DFT results

Cu₂InAlSe₄ in I4̄, No. 82, biaxial ε∥ = +1.5%, (001) plane by DFT (PBEsol) => lowest optical phonon at the zone centre (negative if imaginary) 57.81 cm⁻¹
CdZn₄Se₄Te in R3m, No. 160, under 1.5 GPa pressure by Stillinger-Weber (force field) => lowest optical phonon at the zone centre (negative if imaginary) 37.43 cm⁻¹
PdAl2 in Fm-3m, +1.2% biaxial strain in the (001) plane by optB88-vdW => lowest optical phonon at the zone centre (negative if imaginary) 216.2 cm⁻¹
ScSb₃STe₅ in Pm, No. 6 by r²SCAN+D3(BJ) => lowest optical phonon at the zone centre (negative if imaginary) 36.09 cm⁻¹
ZrVGa in P4/nmm, No. 129, cell parameters taken from ZrVSi by PET-OMAD-S (machine-learned potential) => lowest optical phonon at the zone centre (negative if imaginary) 109.6 cm⁻¹
Zr₂Se in P6₃/mmc, No. 194, biaxial ε∥ = +1%, (112̄0) plane by PET-MAD-S 1.6 (machine-learned potential) => lowest optical phonon at the zone centre (negative if imaginary) 66.13 cm⁻¹
chalcopyrite zinc tin nitride, under 2.5 GPa pressure by DFT-LDA => lowest optical phonon at the zone centre (negative if imaginary) 136.5 cm⁻¹
RbLi₂ScAs₂ in P3̄m1, No. 164 by DFT (PBEsol) => lowest optical phonon at the zone centre (negative if imaginary) 59.59 cm⁻¹